Simulation summary

Compound & Symmetry & System & Method & Remark & Result \\
\hline
Ta6Pt7 & R-3m & - & DFT (PBEsol) & without LO-TO splitting & ω$_{max}$(Γ) 282 cm^-1 \\
C$_{12}$H$_{12}$S$_4$ & No. 12 & at 4.5 GPa & r2SCAN+D4 & - & atomic volume 9 Å^3/atom \\
BaAt2 & P-3m1 & - & rev-vdW-DF2 & - & lowest Γ-point phonon frequency excluding acoustic modes (imaginary reported as negative) 50.52 cm^-1 \\
Ga$_2$ZnCuRh$_4$ & No. 123 & P4/mmm ordered phase, 100% dissimilar pairs & r2SCAN meta-GGA & - & atomic volume 13 Å^3/atom \\